the reaction TaI5* + AlI2* → TaI4* + AlI3* on Al-terminated Al3Ta(110) / harmonic transition-state theory on r2SCAN+rVV10//rev-vdW-DF2 (remark: the same calculation in rev-vdW-DF2 missed its lab check on barriers) / log10 of the forward rate constant in site⁻¹ s⁻¹ at 200 °C and unit coverages: 12.4 / log10 of the forward rate constant in site⁻¹ s⁻¹ at 300 °C and unit coverages: 12.4 / log10 of the forward rate constant in site⁻¹ s⁻¹ at 400 °C and unit coverages: 12.4 / log10 kb (s⁻¹ per site, unit coverages) at 300 °C: -1.0
CCHCHCHCCC* → CCCHCHCCC* + H* on Mo(110) / harmonic transition-state theory on RPBE//rev-vdW-DF2 (remark: the barrier may be far too high, as the path may not begin at the reactant's lowest pose) / log10(k1/s⁻¹), forward step, T = 200 °C: 7.4 / log10(k1/s⁻¹), forward step, T = 300 °C: 8.4 / log10(k1/s⁻¹), forward step, T = 400 °C: 9.1 / log10 kb (s⁻¹ per site, unit coverages) at 300 °C: 3.7
step in which adsorbed RuF2 and adsorbed H react to give adsorbed RuF and adsorbed HF on Ru(0001) / harmonic transition-state theory on RPBE//rev-vdW-DF2 (remark: a lower path, on which other bonds change too, may exist) / log10 of the forward rate constant in site⁻¹ s⁻¹ at 200 °C and unit coverages: 3.0 / log10 of the forward rate constant in site⁻¹ s⁻¹ at 300 °C and unit coverages: 5.0 / log10 of the forward rate constant in site⁻¹ s⁻¹ at 400 °C and unit coverages: 6.3
SiHOCH(CH2N(CH3)2)(CH3)* → SiH* + dmap* on the Ni/Si-terminated NiSi(111) surface, dmap: 1-dimethylamino-2-propoxide / harmonic transition-state theory on RPBE//rev-vdW-DF2 (remark: the surface itself rearranges; the saddle has no imaginary mode on a rigid slab; the barrier may be too low, as DFT didn't follow the whole path) / log10(k1/s⁻¹), forward step, T = 200 °C: 12.3 / log10(k1/s⁻¹), forward step, T = 300 °C: 12.4 / log10(k1/s⁻¹), forward step, T = 400 °C: 12.4